{"compound": "monoclinic ScBiS2", "space_group": "C2/c", "system": "(0 1 0) surface, d_slab = 3.6 Å", "method": "DFT-r2SCAN", "computed energy band gap [eV]": 0.00}